Computed values

Q: What does DFT-PBEsol give for AgPd2B (space group R3m)?
A: The incompressibility is 145 GPa.

Q: What does DFT-PBEsol give for Cd2Hg4Se3S3 (space group P1)?
A: The incompressibility is 55 GPa.

Q: What does rev-vdW-DF2 give for barium triselenide (BaSe3) (space group P4/mbm)?
A: The incompressibility is 45 GPa.

Q: What does PET-OMat-S (machine-learned potential) give for RuPt3Ni2 (space group P3m1)?
A: The incompressibility is 234 GPa.

Q: What does DFT-PBEsol give for Al3Sc2YN6 (space group P-3m1)?
A: The incompressibility is 217 GPa.

Task: estimate the DFT-PBEsol result for Al2MgB6 (space group P6/mmm).
Answer: incompressibility 182 GPa

Task: estimate the PET-OMAD-S (machine-learned potential) result for Al2Cd2CaSe6 (space group P1).
Answer: incompressibility 31 GPa

Task: estimate the DFT-PBEsol result for Sn2Li2RbCsS4 (space group Cm).
Answer: incompressibility 17 GPa

Q: What does DFT-PBEsol give for Cu3IrPt2 (space group P4/mmm)?
A: The incompressibility is 239 GPa.

Q: What does PET-MAD-S 1.6 (machine-learned potential) give for W4Si3C (space group Fmm2)?
A: The incompressibility is 220 GPa.

Task: estimate the DFT-HSE06 result for Ga4AsBi3 (space group P-43m).
Answer: incompressibility 48 GPa

Q: What does PET-OMat-S (machine-learned potential) give for Au5Al3 (space group Cmmm) (remark: doubtful: it relaxed to a cell whose proportions differ from the given one's by over 8%)?
A: The incompressibility is 118 GPa.

Task: estimate the MACE-MPA-0+D3(BJ) (machine-learned potential) result for MgHg2Zn3S6 (space group P3m1).
Answer: incompressibility 65 GPa

Q: What does DFT-PBEsol give for VNb2B4 (space group Immm)?
A: The incompressibility is 282 GPa.

Task: estimate the DFT-PBEsol result for ZnNiLa2 (space group R3m).
Answer: incompressibility 30 GPa

Q: What does DFT-PBEsol give for NaAcPb2Se4 (space group I4/mmm)?
A: The incompressibility is 48 GPa.

Task: estimate the DFT-HSE06 result for ZnLa2Ge (space group Fm-3m).
Answer: incompressibility 58 GPa

Task: estimate the SevenNet-0 (machine-learned potential) result for GaScCO (space group R-3m).
Answer: incompressibility 150 GPa

Task: estimate the PET-OMAD-S (machine-learned potential) result for Cu2YSi2 (space group I4/mmm).
Answer: incompressibility 116 GPa

Q: What does MACE-MPA-0 (machine-learned potential) give for Ag5Y (space group P4/mmm)?
A: The incompressibility is 73 GPa.

Q: What does MACE-MPA-0 (machine-learned potential) give for GaPd6Nb (space group P4/mmm)?
A: The incompressibility is 179 GPa.

Task: estimate the MACE-MPA-0 (machine-learned potential) result for Zn2ScNO2 (space group Cmc21).
Answer: incompressibility 111 GPa

Q: What does DFT-PBEsol give for ScLa2Ge2 (space group Immm)?
A: The incompressibility is 67 GPa.

Task: estimate the DFT-PBEsol result for WZrGe2Si2 (space group P4mm).
Answer: incompressibility 163 GPa